r2SCAN on a learned potential's paths run on RbCaFe4As4 (P4/mmm), Ca migration by the vacancy mechanism, path: the easiest finished: migration energy ΔE_m = 0.81 eV
r2SCAN run on polar orthorhombic hafnium dioxide, migration of the Zr(Hf)–Va(Hf) pair, net charge -4 (remark: The r2SCAN search in 96 sites also met a path whose top is at only about 2.3 eV) finished: migration energy barrier E_m parallel to the (0 1 0) plane = 2.77 eV, maximum E_saddle among steps that move the dopant = 2.73 eV, upper bound for the barrier height of long-range 3-D migration = 4.10 eV
HSE06 run on wurtzite gallium(III) nitride, migration of the Ge(Ga)–Va(Ga) pair, doubly negative finished: migration energy barrier E_m parallel to the (0 0 1) plane = 2.71 eV, maximum E_saddle among steps that move the dopant = 2.71 eV
r2SCAN run on bulk 2H-molybdenum(IV) sulfide, interstitial platinum diffusion, net charge 0 (remark: r2SCAN's barrier changed by -0.10 eV from the smaller supercell to the larger, so it may not be converged in the cell's size) finished: migration energy barrier E_m parallel to the (0 0 1) plane = 1.10 eV
CCSD(T) embedded in RPA+ run on In2O3, Ga migration by the interstitial mechanism, bixbyite, charge +3 (remark: this method missed its lab check) finished: migration energy E_m for 3D transport = 1.14 eV
HSE06 run on wurtzite beryllia, interstitial silicon diffusion, net charge +4 (remark: In r2SCAN another form that isn't compact lies up to 0.5 eV below the one that the barrier counts from) finished: migration energy barrier E_m parallel to the (0 0 1) plane = 2.44 eV
HSE06 run on 3C-carborundum, migration of the Sb(Si)–Va(Si) pair, net charge 0, unpaired electrons: 1 (remark: this method missed its lab check) finished: migration energy E_m for 3D transport = 5.05 eV
r2SCAN run on zinc blende boron monoarsenide, interstitial antimony diffusion, singly positive (remark: this method missed its lab check) finished: migration energy E_m for 3D transport = 3.23 eV
r2SCAN run on Al2O3 (R-3c), In migration by the vacancy mechanism, corundum, on Al's site, paired with a vacancy of Al, charge -3 finished: migration barrier for 3D percolation = 2.62 eV, maximum E_saddle among steps that move the dopant = 2.54 eV
RPA+ on r2SCAN's orbitals run on InP, As migration by the vacancy mechanism, zinc-blende, on P's site, paired with a vacancy of P, charge -1 (remark: this method missed its lab check) finished: migration energy E_m for 3D transport = 2.11 eV
HSE06 run on β-gallia, interstitial tin diffusion, doubly positive (remark: this method missed its lab check) finished: activation energy for migration along [0 1 0] = 1.09 eV
RPA+ on r2SCAN's orbitals run on ordered ferroelectric hafnium zirconate, interstitial hydrogen diffusion, singly negative (remark: this method missed its lab check) finished: activation energy for migration along [0 0 1] = 0.75 eV